Computed values

Formula  Space group  System  Functional  Remark  Ta 4f core-level binding energy shift relative to substitutional Ta on the Zr site in charge state +1 [eV]
monoclinic ZrO2  P21/c  Ta on Zr's site next to a vacancy of O, charge -1, on the O site with 4 Zr at 2.15 to 2.27 Å, atom: Ta with 6 O at 2.01 to 2.22 Å, part of the defect  HSE06 ΔSCF on r2SCAN geometries  such values missed their lab check, which had only other elements; the frozen core may make Ta's shifts 10 to 20% too large  -3.61